Simulation summary

crystal & space group & case & theory & remark & result \\
\hline
WGeSi & Cmcm, no. 63 & under biaxial strain of +1% in the (010) plane & DFT (PBE) & doubtful & density of states within about 0.2 eV of the Fermi level 0.171 states/eV per atom \\
Zr$_{2}$Si$_{3}$C$_{4}$Ge & R3m, no. 160 & - & r2SCAN meta-GGA & - & density of states within about 0.2 eV of the Fermi level 0.169 states/eV per atom \\
MoP & P6$_{3}$/mmc, no. 194 & under biaxial strain of +3% in the (10$\bar{1}$0) plane & DFT (PBEsol) & - & density of states within about 0.2 eV of the Fermi level 0.454 states/eV per atom; energy relative to the unstrained cell 34.89 meV/atom; mean in-plane stress, positive in tension 12.92 GPa \\
Zr$_{2}$Ti$_{2}$CoPt & C2/m, no. 12 & under biaxial strain of +2% in the (100) plane & DFT (PBE) & - & density of states within about 0.2 eV of the Fermi level 0.912 states/eV per atom \\
InSbNAs & P3m1, no. 156 & at the lattice parameters of InGaNAs & DFT (PBE) & - & density of states within about 0.2 eV of the Fermi level 0.342 states/eV per atom \\
Hf$_{2}$TaS$_{5}$Se & Cm, no. 8 & under biaxial strain of -1.5% in the (001) plane & DFT-LDA & - & density of states within about 0.2 eV of the Fermi level 0.291 states/eV per atom \\
WMoCuAl$_{5}$ & P4/mmm, no. 123 & under biaxial strain of -1.6% in the (001) plane & revTPSS & doubtful & density of states within about 0.2 eV of the Fermi level 0.122 states/eV per atom \\
MgAl2CGe & P3m1 & at 3 GPa & r2SCAN meta-GGA & - & density of states within about 0.2 eV of the Fermi level 0.120 states/eV per atom \\
V$_{2}$SSe$_{3}$ & P3m1, no. 156 & under biaxial strain of -2% in the (0001) plane & DFT (PBE) & - & density of states within about 0.2 eV of the Fermi level 0.475 states/eV per atom; spin polarisation near the Fermi level -10.52 %; largest spin moment on one atom 0.697 μB \\
MnFeCo$_{2}$Ni$_{4}$ & Pmm2, no. 25 & uniaxial strain ∥ [100]: +2% & DFT (PBEsol) & - & density of states within about 0.2 eV of the Fermi level 0.968 states/eV per atom; spin polarisation near the Fermi level -34.29 %; largest spin moment on one atom 3.138 μB \\
Ni4PtGe3 & Pm & - & LAK & - & density of states within about 0.2 eV of the Fermi level 0.468 states/eV per atom \\
Mn$_{2}$AuPdNi$_{4}$ & Pmmm, no. 47 & - & DFT-LDA & - & density of states within about 0.2 eV of the Fermi level 0.937 states/eV per atom; spin polarisation near the Fermi level -9.16 %; largest spin moment on one atom 3.316 μB \\
WAs$_{2}$ & P6$_{2}$22, no. 180 & - & DFT (PBEsol) & - & density of states within about 0.2 eV of the Fermi level 0.509 states/eV per atom \\
D023 ZrAl3 & I4/mmm & - & TPSS & - & density of states within about 0.2 eV of the Fermi level 0.268 states/eV per atom \\
CuFeI$_{4}$ & Cm, no. 8 & -4.5% biaxial strain in (001), no Poisson relaxation & rev-vdW-DF2 & - & density of states within about 0.2 eV of the Fermi level 1.062 states/eV per atom; spin polarisation near the Fermi level -27.08 %; largest spin moment on one atom 3.284 μB; energy relative to the unstrained cell 27.25 meV/atom; mean in-plane stress, positive in tension -3.495 GPa \\
PtNiCu$_{2}$Al$_{4}$ & Pmm2, no. 25 & - & DFT (PBE) & - & density of states within about 0.2 eV of the Fermi level 0.245 states/eV per atom \\